Calculated properties

free-standing graphene sheet with one N atom on it and a V6 pore (one missing hexagon) whose 6 edge atoms are replaced by O, at the transition state for passing through / rev-vdW-DF2 on r2SCAN+rVV10 geometries (remark: bonds of the sheet break open; the spin state depends on the k-mesh) / net spin moment: 0.00 μB
uncoated GaN(10-10) substrate, ordered monolayer of the thiol C6H5F9S (R-SH → RS* + H*, R = 1H,1H,2H,2H-perfluorohexyl, H* on a surface anion), 2.03 molecules per nm², 1 per cell / rev-vdW-DF2 / number of gauche bonds in the tails: 0 per cell / mean number of bonds to the surface: 1 per molecule / bond length from the molecule's S to the surface's Ga: 2.26 Å
hydroxylated wurtzite ZnO(0001), with 5.6 bridging OH per nm², O atom (in C2H7O3Sn; bonded to C and Sn) of the adsorbed product of the step O-Sn(OMe)3* + H2O → O-Sn(OH)(OMe)2* + MeOH (earlier: Sn(OMe)4 monomer binds at O-H and loses OMe as MeOH), coverage 0.92 per nm² / r2SCAN on r2SCAN+rVV10 geometries (remark: the slab has an unscreened polarization field; the product may have lower forms) / Bader charge of O (ground state): -1.22 e / Bader charge of O (with the core hole, counting its charge): -0.71 e / adsorbate's gain of Bader electrons with the core hole (which overstates the charge transfer): 0.23
HfO2(-111) (monoclinic, hydroxylated, terminal OH 2.3/nm², bridging OH 2.3/nm²), band of the Hf-O stretch of OH bonded to two Hf (mixed with the bend of OH bonded to two Hf; the higher in wavenumber of 2 such; one mode per cell) at the reacting site before the step O-H* + O-HfCl3* → (O)2HfCl2* + HCl (earlier: HfCl4 binds at O-H and loses Cl as HCl), 1.3 nm² cell / r2SCAN+rVV10 (remark: not checked against measurements; less sure, as it couples to atoms that were held) / infrared intensity (per cell, field normal to the surface): 0.2 km/mol
otherwise Cl-covered Si(001)-2×1, band of the Si-Cl stretch of Cl bonded to Si (one mode per cell) at the reacting site after the step SiHCl3(g) → SiHCl2* + Cl* (at the two atoms of one dimer (bare Si and bare Si)), 2.4 nm² cell / GGA-PBEsol (remark: the product may have lower forms) / harmonic wavenumber: 525 cm-1
α-Al2O3 [R-3c], Pt on Al's site, in its lowest form at each charge / DD-r2SCAN (remark: not checked against measurements) / lowest principal value of the elastic dipole (positive if it expands the crystal) (charge +1, Fermi level at the valence band top): 8.5 eV / middle principal value of the elastic dipole (positive if it expands the crystal) (charge +1, Fermi level at the valence band top): 8.5 eV / highest principal value of the elastic dipole (positive if it expands the crystal) (charge +1, Fermi level at the valence band top): 15.7 eV
Al6Re [Cmcm], interstitial O next to a vacancy of Al, vacancy on the 8f Al site, in a hole beside the vacant site / RPBE + defect scattering theory (remark: not checked against measurements; only the initial slope, as a whole at.% may add far less) / residual resistivity in the dilute limit (averaged over directions): 74.6 μΩ cm per at.%
surface reaction N2O_ads → N2_ads + O_ads on Ir(111) with 2.9 × 10¹⁴ cm⁻² of preadsorbed PF3, 1.03 nm² cell / harmonic transition-state theory on RPBE//rev-vdW-DF2 (remark: the reactant is unbound in this method, so this means little) / log10 of the forward rate constant in s⁻¹ (200 °C): 11.3 / log10 of the forward rate constant in s⁻¹ (300 °C): 11.6 / log10 of the forward rate constant in s⁻¹ (400 °C): 11.8
(001)-oriented polar orthorhombic Hf0.5Zr0.5O2 (space group Pca2_1) between short-circuited oxygen-terminated RuO2(100) electrodes, 8 cation planes thick, ordered alloy, rutile RuO2 strained to fit the film, abrupt single-domain model, polarization counted from cubic fluorite, with 1/2 O removed and 1/2 F added for each outermost cation at its top interface, polarized away from the top interface, planes counted from the interface that the polarization points away from / r2SCAN+rVV10 (remark: not checked against measurements) / mean cation Bader charge in cation plane 1: 2.67 e / mean cation Bader charge in cation plane 2: 2.67 e / mean cation Bader charge in cation plane 3: 2.67 e / mean cation Bader charge in cation plane 4: 2.67 e / mean cation Bader charge in cation plane 5: 2.67 e / mean cation Bader charge in cation plane 6: 2.67 e
diamond-cubic Ge [Fd-3m], Cr on Ge's site, neutral, 2 unpaired electrons / GGA-PBEsol (remark: from a small supercell, whose images affect the defect strongly) / distance from Cr to Ge (the 4 nearest Ge): 2.42 Å
a-In–Ga–Zn–O with cation ratio In:Ga:Zn = 4:2:3, In atom (bonded to 4 O and 1 H; to 4 O without the defect; 2.03 Å from the defect) at an O vacancy holding one H (charge -1; as H on metal; the missing O was bonded to 2 In and 2 Zn; nearest metals In at 1.7 Å, In at 2.1 Å, Zn at 2.3 Å, Zn at 2.3 Å and In at 3.2 Å) / HSE06 on r2SCAN geometries (remark: such values missed their lab check, which had only other elements; a learned potential made the glass; metals trap two of the electrons, and in HSE06 such forms are almost never as stable as charge +1) / quadrupole coupling C_Q of ¹¹⁵In: -365 MHz
(CH3)3CNH2 adsorbed on Ru(0001) with an F precoverage of 11.8 nm⁻², 1.02 nm² cell / rev-vdW-DF2 / net Bader charge on the adsorbate: 0.40 e / work function change on adsorption: -1.01 eV / highest harmonic wavenumber of the adsorbate: 3250 cm-1
HF-mediated Hf–O bond scission in the HfO2 model cluster Hf(OH)3-OHf(OH)3 in water, 2 further explicit waters, etchant at 1 mol/L, an alternative to the lowest path found, a path on which the metal first binds the new group / PBE0-D3(BJ)/SMD//B3LYP-D4 (remark: this method missed its lab check; the metal has fewer neighbors than in many solids, so may react far more easily than its film; the metal may hold too few waters; ωB97M-V's barriers on metals are below measured ones; forms with a further bridge, which can be much lower, were left out) / Gibbs energy barrier at 25 °C (largest rise from the reactants or any minimum reached first): 44.3 kJ/mol
silicon(IV) oxide [P4_2/mnm], rutile-type structure, in tension along [110], other stresses relaxed / RPBE (remark: past the first instability in r2SCAN) / true tensile stress (at 17.5% tensile strain): 23.5 GPa
a 5-atom Re cluster on bare MgO(100), unreacted with the surface / r2SCAN+rVV10 (remark: this method missed its lab check; the flat form isn't level) / energy of the heaped or upright form less the flat-lying form: -1.23 eV
MoP(PF3)4/β-Mo2N(001) (mixed Mo/N termination) / rev-vdW-DF2 (remark: this method missed its lab check; a pose with a barely broken bond is lower; some starts fell apart, so it may be short-lived) / formation energy (against Mo(s), HF(g), PH3(g) and H2(g)): -11.46 eV
clean β-Ga2O3(010), ordered monolayer of the amine C18H39N (R-NH2 → RNH2*, R = octadecyl), 4.37 molecules per nm², 3 per cell / BEEF-vdW on rev-vdW-DF2 geometries (remark: not checked against measurements; the uncoated surface has a lower, rebuilt form; includes a rearrangement of the surface) / reaction energy per molecule (from the uncoated surface and the gas, negative if favourable): -2.38 eV
wurtzite Al0.67Sc0.33N(0001) film sandwiched between Ti-terminated TiN(111) electrodes under short-circuit conditions, 8 cation planes thick, ordered alloy with zigzag chains of the rarer cation, rock-salt TiN strained to fit the film, abrupt single-domain model, with Ru in place of the metal of the electrode's first plane at its top interface, at the bottom electrode / r2SCAN+rVV10 (remark: this method missed its lab check; the electrode is strained by up to 5.6%; an electrode reconstructed; includes any change in the interface's bonding) / change in the electron barrier on polarization switching (pointing away from the electrode minus toward it): -1.01 eV / effective screening length: -0.040 Å
non-crystalline In-Ga oxide of metal composition In:Ga = 1:2, O atom (bonded to 1 In and 2 Ga; 3.85 Å from the defect) at an O vacancy (charge +2; the missing O was bonded to 1 In and 2 Ga; nearest metals Ga at 2.1 Å, Ga at 2.2 Å, In at 2.9 Å, In at 3.3 Å and Ga at 3.4 Å) / r²SCAN (remark: not checked against measurements; a learned potential made the glass; without the cell's charged background, about 0.2 eV higher per unit of positive charge; with the core hole its sign may differ) / initial-state O 1s binding-energy shift (relative to its element's mean in the defect-free film): 0.56 eV / initial-state O 1s binding-energy shift (relative to the same atom without the defect): 0.14 eV
tantalum at the [1-10] tilt Σ11 (332) symmetric coincidence-site-lattice grain boundary in FCC Cu, most stable site, one solute atom per 1.20 nm² / r²SCAN / shortest Ta-Cu distance from the solute: 2.56 Å / Bader charge of the Ta solute: 1.21 e / Voronoi volume of the Ta solute: 13.7 Å³
the reaction Ni(Me-amd)2* → Ni(Me-amd)* + Me-amd* on Al/Ni-terminated NiAl(110) precovered with 1.8 CH3CH(CH2)CH3 per nm², 1.64 nm² cell, Me-amd: N,N'-dimethylacetamidinate / harmonic transition-state theory on r2SCAN+rVV10//rev-vdW-DF2 (remark: the same calculation in rev-vdW-DF2 missed its lab check on clean surfaces' barriers; may be too fast, as any rise to the separated fragments isn't counted) / log10 of the forward rate constant in s⁻¹ (200 °C): 7.0 / log10 of the forward rate constant in s⁻¹ (300 °C): 8.3 / log10 of the forward rate constant in s⁻¹ (400 °C): 9.2 / log10 of the reaction probability per collision from the gas (300 °C, if the layer doesn't block it): 0.0
Ga-on-Hf substitutional defect near the amorphous HfO2/amorphous InGaZn4O7 heterointerface, 6.0 Å into the amorphous HfO2 from interface 2, at a site bonded to 6 O / TASK (remark: one site in one model; shallow levels aren't counted) / stable charge with the Fermi level at the VBM of amorphous InGaZn4O7: 1 e / stable charge with the Fermi level at the CBM of amorphous InGaZn4O7: -1 e
non-crystalline Ga-Zn oxide of metal composition Ga:Zn = 5:1, O atom (bonded to 2 Ga and 1 Zn; 2.92 Å from the defect) at interstitial H (charge -1; as a hydroxyl; nearest metals Zn at 2.5 Å, Ga at 2.5 Å, Ga at 2.5 Å, Ga at 2.6 Å and Ga at 2.8 Å) / r²SCAN (remark: such values missed their lab check; a learned potential made the glass; metals trap two of the electrons; includes a lasting rearrangement of the glass) / quadrupole coupling C_Q of ¹⁷O: 5.13 MHz / field-gradient asymmetry η: 0.33
cleavage of N2H4* to 2 NH2* on Mo(110) at 2.3 EtCp nm⁻² precoverage, 1.75 nm² cell / rev-vdW-DF2 (remark: this method missed its lab check on clean surfaces' barriers; the clean surface's cell may differ in width) / energy of the transition state less that on the clean surface, both relative to the gas: 0.76 eV